formula & symmetry & system & functional & remark & result & experiment \\
\hline
hexagonal Rb$_{3}$Bi & P6$_{3}$/mmc, no. 194 & - & PET-MAD-S 1.6 (machine-learned potential) & - & ΔH$_{f}$ -0.40 eV per atom & - \\
rock-salt NaBr & Fm-3m & +1.2% biaxial strain in the (001) plane & PBE+D3(BJ) & - & total (electronic + ionic) dielectric constant 6.4 & unstrained NaBr (Fm-3m): static permittivity = 6.44 (298 K, at 1.6 kHz) \\
NbMoCo4 & F-43m & -3.6% biaxial strain in the (001) plane & PW91 & - & D(E) averaged from about 0.2 eV below to about 0.2 eV above E$_{F}$ 1.656 states/eV per atom & - \\
BAl$_{3}$Sb$_{4}$ & Amm2, no. 38 & - & PET-MAD-S 1.6 (machine-learned potential) & - & cell volume per atom 26.5 Å³ per atom & - \\
gallium indium oxide (GaInO$_{3}$) & R$\bar{3}$, no. 148 & - & PBEsol & - & ΔH$_{f}$ -1.78 eV per atom & - \\
SnSi2O6 & C2 & - & PBEsol & - & cell volume per atom 14.1 Å³ per atom & - \\
Ga$_{2}$PAs & Pmn2$_{1}$, no. 31 & uniaxial ε_[010] = +2.4%, ε$_{⊥}$ = 0 & PBEsol & - & strain energy 5.195 meV/atom; uniaxial normal stress (compression negative) 3.357 GPa & - \\
CuPt-ordered In$_{2}$AsSb & - & - & PBEsol & doubtful: it includes the strain energy of another functional's geometry & ΔH$_{f}$ -0.10 eV per atom & - \\
tungsten molybdenum nitride (WMo$_{2}$N$_{3}$) & P$\bar{6}$m2, no. 187 & - & PET-OMat-S (machine-learned potential) & - & ΔH$_{f}$ -0.42 eV per atom & - \\
hafnium titanium oxide (Hf$_{2}$TiO$_{6}$) & Immm, no. 71 & - & SevenNet-l3i5 (machine-learned potential) & - & ΔH$_{f}$ -3.21 eV per atom & - \\
scandium aluminum gallium nitride (ScAlGaN$_{3}$) & P3m1, no. 156 & - & PBE & - & cell volume per atom 10.0 Å³ per atom & - \\
Mn2HgSeTe2 & P3m1 & - & PW91 & not the ground state & net magnetic moment μ 1.65 μB per atom & - \\
PbTiO$_{2}$S & P4mm, no. 99 & - & PW91 & - & orientationally averaged effective hole mass (harmonic average) 0.508 m_e & - \\
ZnHgSeTe & P3m1, no. 156 & - & MACE-MPA-0 (machine-learned potential) & - & cell volume per atom 30.2 Å³ per atom & - \\
tin oxide (SnO) & - & atomically thin sheet, uniaxial ε = +2.4% along the shortest lattice translation & PET-OMAD-S (machine-learned potential) & - & min. optical phonon freq. at Γ (imag. as negative) 108.0 cm⁻¹ & - \\
Ba-In-Al compound BaIn$_{2}$Al$_{2}$ & Imm2, no. 44 & - & PBE & - & D(E) averaged from about 0.2 eV below to about 0.2 eV above E$_{F}$ 0.267 states/eV per atom & - \\